According to HSEsol, Sr2SeS [R-3m, #166] has a total magnetic moment per atom of 0.00 μB per atom.

According to r²SCAN+rVV10, Rb2AgFeCl6 [C2/m, #12] has a highest magnetic moment on any atom of 3.92 Bohr magnetons, a magnetisation μ0M of 0.00 T and an E(lowest non-FM order) − E(FM) of -55 meV per magnetic atom.

According to r²SCAN, NaPtAu2O4 [C2/m, #12] has a highest magnetic moment on any atom of 0.13 Bohr magnetons, a magnetisation μ0M of 0.04 T, a magnitude of the spin polarization at the Fermi level of 36 % and an E(lowest non-FM order) − E(FM) of 21 meV per magnetic atom.

At the GGA-PBE level, Ce3Si5P [P-62m, #189] shows a mass density of 5.56 g/cm3, a formation energy ΔEcp relative to the most competing phases of 77 meV atom⁻¹, a crystal binding energy relative to isolated atoms of 5.07 eV per atom and a density of states at the Fermi level of 1.24 per eV per atom.

According to PBE linear response, mean field, Heusler Co2MnSb [Fm-3m] (transition: Curie) has a mean-field Curie temperature from linear-response theory of 1345 K.

At the r²SCAN level, Co2RhS4 [Imma, #74] shows a formation energy per atom of -0.57 eV per atom.

According to GGA-PBE, Hf4Os7As6 [Im-3m, #229] has a total magnetic moment per atom of 0.00 μB per atom.

At the r²SCAN+rVV10 level, Na3LaBr6 [C2] shows a mass density of 3.63 g/cm3, a formation energy ΔEcp relative to the most competing phases of 57 meV atom⁻¹ and a crystal binding energy relative to isolated atoms of 3.59 eV per atom.

According to r²SCAN+rVV10, Hf3Zr2MnSb3 [P6_3/mcm, #193] has a total magnetic moment per atom of 0.17 μB per atom.

According to r²SCAN+rVV10, GdRhF6 [R-3] has a total magnetic moment per atom of 0.88 μB per atom.

According to r²SCAN+U+rVV10, Rb3CoCl5 [P222_1, #17] has a calculated energy gap of 3.55 eV.

According to r²SCAN+U, Li2NiCoO4 [C2/m, #12] has a formation energy per atom of -1.56 eV per atom.